DFT results

Task: estimate the PBEsol result for the (1 0 0) surface of Fe4Pt4Ni (space group I4/mmm, tetragonal) (8.1 Å thick layer).
Answer: γ_surf 2.52 J/m²

Task: estimate the r2SCAN result for a neutral Zn-on-Pt antisite in Sc4PtZn2Ga (space group R-3m) (32-atom cell).
Answer: mean radial shift ⟨Δr⟩ of the defect's first neighbours (negative if inward) 0.030 Å and maximum host-atom displacement 0.052 Å

Q: What does MACE-MPA-0 (machine-learned potential) give for the (001) surface of CoNiSi2 (space group P21) (8.8 Å film)?
A: The γ_surf is 1.46 J/m².

Task: estimate the HSE06 result for Si substituting for Al in SrNiAl2 (space group Cmcm) (1 in 16).
Answer: electronic density of states near the Fermi level (within about 0.4 eV) 0.382 states/eV per atom

Q: What does r2SCAN+SOC give for the (1 0 0) surface of La3Cu (space group Imm2, orthorhombic) (5.4 Å thick layer) (remark: doubtful)?
A: The electronic density of states near the Fermi level (within about 0.2 eV) is 1.457 states/eV per atom.

Task: estimate the HISS result for Ir_Co in CaCoGa4 (space group P21/m, monoclinic) (1-in-4 replacement).
Answer: electronic density of states near the Fermi level (within about 0.4 eV) 0.345 states/eV per atom

Task: estimate the PBEsol result for CuCd2AlS4 (space group I-4).
Answer: bulk modulus 74 GPa

Task: estimate the r2SCAN+SOC result for Sn_In in MgHf4InC2 (space group P-6m2, hexagonal) (1-in-4 replacement) (remark: doubtful: it includes the strain energy of another functional's geometry).
Answer: substitution energy -0.25 eV

Q: What does vdW-DF2 give for CaLa2Ag3Au3 (space group P-62m)?
A: The calculated VBM–CBM gap is 0.00 eV.

Q: What does r2SCAN+SOC give for BaMgS2 (space group Pnma, orthorhombic)?
A: The reciprocal of the direction-averaged inverse hole effective mass is 0.787 m₀.

Task: estimate the mBEEF result for the (1 0 0) surface of CuZrF6 (space group C2/m, monoclinic) (8.6 Å thick layer).
Answer: VBM depth below vacuum 8.31 eV

Task: estimate the SevenNet-l3i5 (machine-learned potential) result for Rh substituting for Si in Si (space group Ia-3) (1 in 64).
Answer: substitution energy -1.29 eV

When AlP (F-43m) is measured, the Debye temperature is 687 K (300 K).
Q: What does SOGGA11 give for zinc-blende AlP (space group F-43m)?
A: The speed of sound (longitudinal, polycrystalline) is 7.755 km/s, the speed of sound (shear waves, polycrystal) is 4.114 km/s and the Debye temperature from elastic constants is 501.2 K.

Q: What does r2SCAN+SOC give for the (1 0 0) surface of NbIr (space group Pmma, orthorhombic) (6.8 Å thick layer)?
A: The work function Φ is 4.60 eV.

Task: estimate the optB88-vdW result for Cd_Zn in Mg5Zn (space group Pmmm, orthorhombic) (1-in-12 replacement).
Answer: electronic density of states near the Fermi level (within about 0.4 eV) 0.395 states/eV per atom

Q: What does vdW-DF-cx give for the (11-20) surface of CuInSn (space group R-3m, rhombohedral) (6.7 Å thick layer) (remark: doubtful: it includes the strain energy of another functional's geometry)?
A: The γ_surf is 0.88 J/m².